PBEsol predicts that a (001) slab of NiAuSn4 (space group #14) (6.6 Å film) has a work function Φ of 4.34 eV.
r2SCAN+rVV10 predicts that the (010) surface of Nb5Cr (space group Cmmm) (6.7 Å film) (remark: doubtful) has a near-Fermi-level density of states (DOS, window half-width ≈ 0.2 eV) of 1.205 states/eV per atom.
MACE-MPA-0 (machine-learned potential) predicts that CsCrSe2 (space group #166) has an enthalpy of formation of -0.75 eV/atom.
PBEsol predicts that copper at the iron position (site 2 of 6) in MnFe9CoPt (space group #99) (1 in 18) has an energy of substitution of 0.65 eV.
PBEsol gives a (110) slab of PdNi2Zn3 (space group #123) (3.9 Å film) a work function Φ of 4.63 eV.
PBEsol predicts that ZrNbRuC (space group #187) has a lowest optical phonon frequency at Γ (imaginary shown as negative) of 48.46 cm-1.
HSE06 predicts that a (100) slab of CaMgGa2Al (space group #119) (8.5 Å film) (remark: doubtful) has a near-Fermi-level density of states (DOS, window half-width ≈ 0.2 eV) of 0.298 states/eV per atom.
rev-vdW-DF2 predicts that an isolated sheet of ordered GaTe0.5Se0.5 (space group #186) (3 layers) has a me* of 0.13 mₑ.
LDA gives Zr4Co7Ge3Si3 (space group #160) a near-Fermi-level density of states (DOS, window half-width ≈ 0.4 eV) of 0.531 states/eV per atom.
SevenNet-0 (machine-learned potential) gives ZrCoBC (space group #129) a bulk elastic modulus of 228 GPa.
HSE06 gives the (100) surface of Zr4Zn2S (space group C2/m) (8.9 Å film) a calculated band gap Eg of 0.00 eV.
In experiments on HgSe (F-43m), the ionisation energy is 5.8 eV (photoelectric threshold). r2SCAN gives a (100) slab of HgSe (mercury selenide) (space group #31) (3.9 Å film) a VBM depth below vacuum of 5.26 eV.
TM predicts that KAgReBr6 (space group #149) has a maximum atom-resolved spin moment of 2.310 μ_B.
HSE12s+SOC gives a (110) slab of SnSeTe (space group #12) (3.8 Å film) (remark: doubtful: this k-mesh is coarse for a metal) a VBM depth below vacuum of 6.25 eV.
Measurements on Ca (Fm-3m) find a work function of 2.76 eV (mean of several measurements). r2SCAN gives a (0001) slab of hcp calcium (space group #194) (19.2 Å film) a work function Φ of 3.08 eV.
PET-OMAD-S (machine-learned potential) predicts that LaIr (space group P63/mmc) has an average volume per atom of 25.0 Å^3/atom.